{"compound": "Ti", "space_group": "Im-3m", "method": "DFT-PBEsol", "average DOS within approximately ±0.2 eV of the Fermi level [states/eV per atom]": 2.150, "mean magnitude of the group velocity on the Fermi surface [10⁵ m/s]": 3.119}
{"compound": "VWS2Se2", "space_group": "P-6m2", "method": "DFT (LDA)", "remark": "doubtful: the smearing may have much effect on the result", "average DOS within approximately ±0.2 eV of the Fermi level [states/eV per atom]": 0.523, "maximum local spin moment [μ_B]": 0.000}
{"compound": "GeHf2C2Sn", "space_group": "P3m1", "method": "SCAN", "average DOS within approximately ±0.2 eV of the Fermi level [states/eV per atom]": 0.276}
{"compound": "GeSi3", "space_group": "P3m1", "system": "at 2 gigapascals", "method": "GW (G₀W₀@LDA)", "calculated smallest direct gap [eV]": 1.217}